Compound; Space group; Theory; Calculated energy gap [eV]
PdNiSi; F-43m, no. 216; WC; 0.00